Within the study of a defect (r²SCAN, against HSE06's band edges, with one trapped carrier's self-interaction removed), a Mg substitutional on Sc in discandium trisulfide [Fddd, no. 70] is found to have a dopant defect formation energy with EF at the centre of the gap of 0.62 eV.
Within the study of a defect (r²SCAN, against HSE06's band edges), a Sc substitutional on Zr in monoclinic zirconium(IV) oxide [P21/c, no. 14] is found to have a dopant defect formation energy with EF at the centre of the gap of -0.03 eV.